When ordered Mg0.25Cd0.75S0.25Te0.75 (space group P3m1) is calculated with DFT-LDA, the volume is 30.8 Å³/atom.

When Ti2W3CN4 (space group P3m1) is calculated with GGA-PBEsol, the bulk modulus is 350 GPa.

We ran GFN1-xTB (tight binding) on beryllium telluride (space group F-43m) (+0.75% [110]/[001] shear strain) and found that its energy relative to the unstrained cell is 0.274 meV/atom and its shear stress is 0.565 GPa.

We ran TM on VWP2 (vanadium tungsten phosphide) (space group Imm2) and found that its calculated band gap is 0.00 eV.